Calculated properties

[CCSD(T)//ωB97X-D3(BJ)] formation of MoH(OH)Cl₃ from MoOCl₃ and H₂ via gas-phase addition (remark: not checked against measurements; its basis overbinds saddles with such heavy atoms, so the barrier is probably too low): H(TS) − H(separated reactants) at 298 K on the doublet (S = 1/2) surface = 167.7 kJ/mol
[ωB97M-V/SMD//B3LYP-D4 with 12 explicit outer waters] [Ga(H₂O)₆]³⁺(aq) + C₂H₃N₃(aq) ⇌ [Ga(C₂H₃N₃)(H₂O)₅]³⁺(aq) + H₂O, ligand, in any protonation state: 1,2,3-triazole (remark: this method missed its lab check; the method's mean absolute error on like measurements is 1.8 log units): log10 of the complex formation constant at 25 °C = -0.9, standard free energy of reaction (ΔG°_r, 25 °C) = 5.4 kJ/mol
[HSE06 hybrid DFT] GaN, defect pair of oxygen replacing nitrogen and hydrogen at an interstitial site, minimum-energy configuration at every charge state (remark: not checked against measurements): lowest eigenvalue of the elastic dipole tensor in charge state 0 (positive for lattice expansion) = 2.6 eV, P2 (q = 0), elastic dipole tensor eigenvalue with P1 ≤ P2 ≤ P3 (positive for expansion) = 5.0 eV, highest principal component of the elastic dipole tensor, P_max (charge state 0, positive for expansion of the host) = 6.5 eV
[rev-vdW-DF2] CH₂CH(C)O* on Rh(211) (remark: this method missed its lab check): E_form (ref. CH₄(g), H₂O(g), H₂(g)) = 3.03 eV